Calculated properties

compound  case  functional  remark  stable charge across the gap of GaN [e]
interstitial hydrogen close to the interface between Al2SiO5 and GaN(0001)  2.4 Å into the GaN from interface 2, the N face, (000-1), of GaN against Al2SiO5, bonded to 1 Ga + 1 N at charge +1, bonded to 2 Ga at charge -1  r²SCAN  one site in one model; shallow levels aren't counted  1
Si on Ga's site near the interface of pseudomorphic Al0.25Ga0.75N on GaN(0001)  3.6 Å into the GaN from interface 1, the Ga face, (0001), of GaN against Al0.25Ga0.75N  HSE06  one site in one model; shallow levels aren't counted  1
O-vacancy defect near the interface between HfO2 and GaN(0001)  3.9 Å inside the a-HfO2 layer, measured from interface 2 with the N-face (000-1) of GaN, site bonded to 4 Hf atoms  HSE06  one site in one model; shallow levels aren't counted; the defect moves or rebonds away from this site; a lower structure may be missing  2
N-vacancy defect near the interface between Si3N4 and GaN(1-100)  4.1 Å from interface 2 in a-Si3N4, coordinated by 3 Si  r²SCAN  one site in one model; shallow levels aren't counted  1